First-principles data

We ran HSE06 ΔSCF on r2SCAN+rVV10 geometries on a surface Si atom (bonded to 3 O, and to C of the adsorbate; 1.4 Å below the adsorbate-free surface's top heavy atom) beside reacted AlEt3 (split into C4H10Al (on O) and C2H5 (on Si)) on dried amorphous SiO2, with strained, exposed Si and 1.4 free OH per nm² (coverage 0.69 per nm²) (remark: its lab check passed, but had no case like this; one small patch, and a learned potential made the glass; the surface is metastable, as it has a lower form; other products may be lower) and found that its binding energy Eb of the silicon 2p3/2 level with respect to the vacuum level of the surface without adsorbates (calibrated to one measured line) is 108.23 eV and its ΔEB(Si 2p3/2) relative to the substrate line is -0.62 eV.
When a Si atom (in SiH3; bonded to 3 H, and to Si of the surface) of reacted SiH3(NEt2) (split into SiH3 (on Si) and C4H10N (on Si)) on bare (100)-oriented silicon surface with asymmetric dimers in a primitive (2×2) pattern (coverage = 0.85/nm2) is calculated with HSE06 ΔSCF on r2SCAN+rVV10 geometries (remark: its lab check passed, but had no case like this; other products may be lower), the binding energy Eb of the silicon 2p3/2 level with respect to the vacuum level of the surface without adsorbates (calibrated to one measured line) is 104.97 eV and the ΔEB(Si 2p3/2) relative to the substrate line is 0.67 eV.